PBEsol predicts that monoclinic VFe2S4 (Pm) (remark: doubtful: the cell and its end members may not have kept one structure) has a V3S4–Fe3S4 mixing energy (P63/m endmembers as reference) of -35.10 meV atom⁻¹. r2SCAN gives monoclinic VFe5S8 (Pm) (remark: doubtful: the cell and its end members may not have kept one structure) a V3S4–Fe3S4 mixing energy (P63/m endmembers as reference) of 91.87 meV atom⁻¹. r2SCAN predicts that V2FeS4 (Pm) (remark: doubtful) has a V3S4–Fe3S4 mixing energy (P63/m endmembers as reference) of 37.58 meV atom⁻¹.